{"formula": "Ca3Cr2Si3O12", "sg": "Ia-3d", "xc": "revTPSS", "Cr spin moment [Bohr magnetons]": 2.39}
{"formula": "Cr1 O6 Sc3", "sg": "R-3, rhombohedral", "xc": "revTPSS", "Cr spin moment [Bohr magnetons]": 2.38}
{"formula": "orthorhombic samarium orthochromite", "xc": "B3LYP", "remark": "4f moments left out", "Cr spin moment [Bohr magnetons]": 2.41}
{"formula": "spinel CdCr2Se4", "sg": "Fd-3m", "xc": "HSE06+D3", "remark": "D3 may have made this false", "Cr spin moment [Bohr magnetons]": 2.98}